DFT results

- Sr2FeNiO6 in #225: DFT (PBEsol) heat of formation -1.89 eV/atom
- Al4O5 in #63: DFT (PBE) heat of formation -2.42 eV/atom
- IrPtSi2 in #11: WC DOS within ~0.2 eV of E_F 0.136 states/eV per atom
- Nb6PtAu in #200: DFT (PBE) average volume per atom 17.6 Å³ per atom
- GeSc2Se4 in #119: MACE-MPA-0 (machine-learned potential) heat of formation -1.20 eV/atom
- NiCoAl in #216: DFT (PBE) average volume per atom 13.8 Å³ per atom
- NaAsTe2 in P4/mbm: SCAN DOS within ~0.2 eV of E_F 0.699 states/eV per atom
- Pb2BiPS6 in #12, cell parameters taken from Pb2BiSbS6: DFT (PBE) ⟨d_NN⟩ 2.527 Å, mean distance between the phosphorus site and the 6 closest atoms 2.364 Å
- PdGa2 in #140: PET-MAD-S 1.6 (machine-learned potential) frequency of the lowest Γ-point optical mode (negative values denote imaginary frequencies) 75.23 cm-1
- WMoO6, freestanding sheet, both in-plane lattice constants changed by +1.6%: PET-OMat-S (machine-learned potential) strain energy 6.587 meV per atom, average in-plane stress (tensile positive) 3.517 N/m
- SrScSn2Si2 in #38, biaxially strained by -0.5% in the (001) plane: DFT-LDA DOS within ~0.2 eV of E_F 0.435 states/eV per atom, avg. in-plane stress (+ = tension) -0.551 GPa
- TiAl5 in P-3m1: PET-MAD-S 1.6 (machine-learned potential) average volume per atom 16.2 Å³ per atom
- Pd4GeSi in #26: SevenNet-l3i5 (machine-learned potential) bulk modulus B 154 GPa
- Ag6AlAs in #25: DFT-LDA average volume per atom 16.1 Å³ per atom
- Sn2Ge2P2IBr, freestanding sheet, both in-plane lattice constants changed by -1.5%: hybrid DFT (HSE06) calculated VBM–CBM gap 1.22 eV
- Bi in #194: AM05 calculated VBM–CBM gap 0.00 eV; vs observed: Bi (phase not stated): band gap 0.8 eV (monolayer, planar honeycomb bonded to SiC(0001), topologically nontrivial gap)